{"compound": "tetragonal Rh2CrGe", "space_group": "I4/mmm", "method": "DFT (r2SCAN)", "net magnetic moment μ [μB per atom]": 0.00}
{"compound": "Hf4CuZn", "space_group": "P4/mmm", "method": "DFT (r2SCAN)", "imaginary dielectric function ε2 (interband only) at 3 eV": 21, "imaginary dielectric function ε2 (interband only) at 5 eV": 9.4}
{"compound": "BaZnBiF", "space_group": "P4/nmm", "method": "r²SCAN+rVV10", "σ_abs/V for a small spherical nanoparticle in water at λ = 400–700 nm [μm²/μm³]": 6.4, "σ_abs/V for a small spherical nanoparticle in water at λ = 700–1350 nm [μm²/μm³]": 0.23}
{"compound": "hexagonal Pd5Al", "space_group": "P-62m", "method": "DFT (r2SCAN)", "bare intraband plasma frequency ħω_p [eV]": 4.63, "smallest eigenvalue of the unscreened plasma frequency tensor [eV]": 4.27, "LSPR quality factor −ε′/ε″ (λ = 633 nm)": 0.47, "solar absorptivity of the opaque material [%]": 33, "luminous transmittance T_lum for a 10 nm thin film [%]": 24, "hyperbolic window width [eV]": 0.00}
{"compound": "orthorhombic Sc3AlTe6", "space_group": "Cmc21", "method": "r²SCAN+rVV10 shifted to the HSE06 gap", "long-wavelength refractive index": 3.21, "electronic dielectric constant": 10.3, "refractive index at 589 nm": 3.93, "birefringence Δn at long wavelengths": 0.082, "double refraction for 589 nm light": 0.196, "photon energy at which the direct absorption coefficient reaches 1 μm⁻¹ [eV]": 1.62}
{"compound": "triclinic C8H6N4", "space_group": "P-1", "method": "hybrid DFT (HSE06)", "calculated lowest direct bandgap [eV]": 4.27, "calculated Eg (with SOC) [eV]": 4.21}
{"compound": "triclinic C12H10CuN4O11", "space_group": "P-1", "method": "r²SCAN+rVV10", "on-site magnetic moment m_Cu [μ_B]": 0.67}
{"compound": "orthorhombic Y2Cu3Zn", "space_group": "Fmmm", "method": "DFT (r2SCAN)", "real permittivity ε′ at 633 nm": -14, "ε″(633 nm)": 8.2}